Calculated properties

According to r2SCAN+D3(BJ), Sn$_{4}$S$_{2}$Se$_{5}$Te [P3m1] has a formation energy per atom of -0.41 eV atom⁻¹.